DFT results

Calculations on Nb3V3GeSi2 (P-62m, no. 189) with SevenNet-l3i5 (machine-learned potential) yield a C44 of 103.2 GPa, a highest Gamma-point phonon wavenumber of the calculated cell of 371.7 1/cm, a Hill-averaged Poisson ratio of 0.318, a polycrystalline P-wave velocity of 6.345 km s⁻¹, an isotropic aggregate V_S of 3.276 km s⁻¹ and a θ_D from elastic constants of 442.7 K.